Calculated properties

Crystal, System, Method, Remark, Result
gaseous Ti(NCO)(OMe)3, name: (isocyanato)trimethoxotitanium, G0W0@ωB97X-D3(BJ)//ωB97X-D3(BJ), not checked against measurements, "binding energy of the occupied level numbered 1 from the HOMO, degenerate sets counted once 10.2 eV; binding energy of the occupied level numbered 2 from the HOMO, degenerate sets counted once 10.9 eV; binding energy of the occupied level numbered 3 from the HOMO, degenerate sets counted once 11.3 eV; binding energy of the occupied level numbered 4 from the HOMO, degenerate sets counted once 11.8 eV; binding energy of the occupied level numbered 5 from the HOMO, degenerate sets counted once 15.0 eV; binding energy of the occupied level numbered 6 from the HOMO, degenerate sets counted once 15.4 eV"
gaseous TeH(iPr), name: hydrido(isopropyl)tellurium, G0W0@ωB97X-D3(BJ)//ωB97X-D3(BJ), -, "binding energy of the occupied level numbered 1 from the HOMO, degenerate sets counted once 8.0 eV"
gaseous Te(OH)(OMe), name: hydroxo(methoxo)tellurium, G0W0@ωB97X-D3(BJ)//ωB97X-D3(BJ), -, "binding energy of the occupied level numbered 1 from the HOMO, degenerate sets counted once 8.3 eV"
gaseous MoCl5(SMe), name: pentachloro(methanethiolato)molybdenum, G0W0@ωB97X-D3(BJ)//ωB97X-D3(BJ), not checked against measurements; spin-contaminated, "binding energy of the occupied level numbered 1 from the HOMO, degenerate sets counted once 9.2 eV; binding energy of the occupied level numbered 2 from the HOMO, degenerate sets counted once 10.1 eV; binding energy of the occupied level numbered 3 from the HOMO, degenerate sets counted once 10.6 eV; binding energy of the occupied level numbered 4 from the HOMO, degenerate sets counted once 11.0 eV; binding energy of the occupied level numbered 5 from the HOMO, degenerate sets counted once 11.3 eV; binding energy of the occupied level numbered 6 from the HOMO, degenerate sets counted once 11.5 eV"